* amorphous indium zinc oxide with an atomic In:Zn ratio of 1:3, O atom (bonded to 4 Zn; 3.03 Å from the defect) at interstitial H (charge -1; as a hydroxyl; nearest metals Zn at 2.4 Å, In at 2.5 Å, Zn at 2.6 Å, In at 2.6 Å and Zn at 2.8 Å): HSE06 on r2SCAN geometries (remark: such values missed their lab check; a learned potential made the glass; metals trap two of the electrons, and in HSE06 such forms are almost never as stable as charge +1; includes a lasting rearrangement of the glass) ¹⁷O C_Q 2.02 MHz